- wz-Ga₀.₇₅Sc₀.₂₅N with a cation-site In concentration of 12.5%, stress-free, one quasi-random Ga30Sc12In6N48 cell: LDA (remark: not checked against measurements) kt² 7.7 %
- H-doped Σ11(113)[1-10] symmetric tilt grain boundary in bcc Mo, interstitial, 3.04 solute atoms per nm²: r²SCAN + Landauer transport (remark: this method missed its lab check on pure metals' clean boundaries; may not be converged) added area-specific resistance vs. the undoped boundary 0.011 fΩ m², resistance–area product (RA) 0.869 fΩ m², mean electron reflection probability 51.5 %, area-normalised Landauer conductance, G/A 0.5923 ×10¹⁵ S/m²
- scandium-doped HfO₂, monoclinic P21/c polymorph, 6.25% cation-site substitution, 1.56% of O sites vacant as compensation, clamped to the polar phase's (001) plane at -2% biaxial strain, in its own lowest orientation, one quasi-random Hf30Sc2O63 cell: r²SCAN+rVV10 (remark: not checked against measurements) ⟨ε^S⟩, static relative permittivity 16.3, clamped static out-of-plane κ for the long axis along the film normal and the 2-fold axis in the film plane 14.4, average high-frequency dielectric constant ε_∞ 4.58, smallest principal component of the clamped static dielectric tensor 14.0, ε_2^S (static, ε_1^S ≤ ε_2^S ≤ ε_3^S, principal values) 17.1, maximum principal value of the clamped static dielectric tensor (constant strain) 17.9
- SiO₂/Si(110) system with nitrogen incorporation, O atom (bonded to 2 Si at 1.60 to 1.66 Å with an angle of 158°; 3.2 Å from the defect's centre; 0.7 Å into the amorphous SiO2 from the interface) at a Si dangling bond (backed by three Si, a centre of the Pb family) (charge -1; 0.4 Å into the Si from the interface) in a stack: PBEsol ΔSCF on HSE06 geometries (remark: atoms' shifts narrowly missed their lab check; one small model of the interface) XPS binding-energy shift of O 1s from the same atom's defect-free value -0.49 eV, ΔE_B^initial(O 1s) vs. the same atom without the defect -0.49 eV, final-state relaxation contribution to the O 1s BE shift vs. the same atom with no defect 0.00 eV
- H interstitial in amorphous In-Ga-Zn-O (In:Ga:Zn = 1:1:2), 162-atom sample no. 3, Fermi level at the conduction band minimum, against ½H2: r²SCAN (remark: a learned potential made the glass; not checked against measurements) minimum formation energy among the sites for charge +1 -1.13 eV, minimum formation energy across sites in the -1 charge state, excluding non-hydride configurations at -1 1.10 eV
- lone iridium adatom at a B step on Ir(111) whose edge has titanium in every second site: transition-state theory on r²SCAN+rVV10 (remark: this method missed its lab check on barriers; the adatom is metastable, as it's lower once it enters or rearranges the surface; the added element's arrangement is assumed) step-edge diffusion hop rate per path along the lower side of the step at 25 °C 0.0013 s⁻¹, step-edge diffusion hop rate per path along the lower side of the step at 100 °C 1.3 s⁻¹, step-edge diffusion hop rate per path along the lower side of the step at 250 °C 3500 s⁻¹, step-edge diffusion hop rate per path along the lower side of the step at 400 °C 280000 s⁻¹
- amorphous SiO2 with 4.1 OH per nm², HfI4 adsorbed on a full inhibitor layer of acetic acid (bound by AcOH + OH* → C2H3O2* + H2O; 3.4 per nm²), less one molecule per cell,, 1.45 nm² cell: transition-state theory on r²SCAN+rVV10 (remark: not checked against measurements; one patch of a glass that a learned potential made; the slab has a lower form; with estimated vibrations) Arrhenius activation energy of molecular desorption at 250 °C 1.43 eV, log10(ν_des / s⁻¹) for desorption of the intact molecule at 250 °C 18.2, log10 of the molecular desorption rate constant in s⁻¹ at 150 °C 1.2, log10 of the molecular desorption rate constant in s⁻¹ at 250 °C 4.4, log10 of the molecular desorption rate constant in s⁻¹ at 350 °C 6.6
- wurtzite BeO with Mg on 41.7% of the cation sites, stress-free, one quasi-random Be28Mg20O48 cell: r²SCAN+rVV10 (remark: not checked against measurements) kt² 18.0 %
- the reaction CH2C(CH)N* → CHC(CH)N* + H* on Si-terminated CoSi2(111): rev-vdW-DF2 (remark: this method missed its lab check) E_a from the adsorbed reactant 1.05 eV
- Rh 3-mer on clean Ge(100) reconstructed p(2×2) with buckled dimers, lowest form found, including any reaction with the surface: PBEsol (remark: the same calculation in r2SCAN+rVV10 missed its lab check; may include a change of the surface itself; an atom lies within the surface; it reacts with the surface, and a lower structure may well be missing) formation energy per atom relative to the bulk metal 0.15 eV, mean adsorption energy per atom relative to free atoms (positive = exothermic) 6.53 eV
- β-Ga2O3 (C2/m), interstitial Ga, charge +3, on the Ga site with 6 O at 1.94 to 2.08 Å, atom: Ga with 4 O at 1.78 to 1.99 Å, part of the defect: r²SCAN net Bader charge on Ga in the ground state 1.85 e
- sixth transition state in the aqueous cleavage of the Si-N bond of Si(NH2)2F-NH2 (a cluster model of silicon nitride) by H3PO4, 3 further explicit waters, etchant at 1 mol/L, associative path; at this point: Si-N breaks: B3LYP-D4/C-PCM distance between the central Si and the leaving N 3.047 angstrom, magnitude of the imaginary frequency ν‡ 106 cm-1
- the gas-phase dissociation ZrCl3(NHtBu)⁻ → ZrCl2(NHtBu)⁻ + Cl: ωB97M-V//ωB97X-D3(BJ) (remark: not checked against measurements) D(0 K) 5.24 eV
- Si(100)-(2×1) with two F atoms per dimer, one at each end, surface Si atom (bonded to F and 2 Si, and to O of the adsorbate; 1.4 Å below the adsorbate-free surface's top heavy atom) beside reacted CoCp(CO)2 (inserted into a surface Si-Si bond), coverage 0.85 per nm²: r²SCAN+rVV10 (remark: other products may be lower) bonded Si–F distance 1.60 angstrom, min. Si-Si bond distance 2.32 angstrom, longest Si–Si bond length 2.36 angstrom, Si–O bond length to the adsorbate 1.64 angstrom
- gaseous MoCp2(OMe), name: bis(cyclopentadienyl)(methoxo)molybdenum: ωB97X-D3(BJ) zero-point energy E_ZP 5.791 eV
- Si2H6 adsorbed on Ru(0001) precovered with 11.8 O per nm², 1.02 nm² cell: rev-vdW-DF2 (remark: this method missed its lab check on clean surfaces; it may split as it lands) adsorption energy (negative values indicate binding) -0.55 eV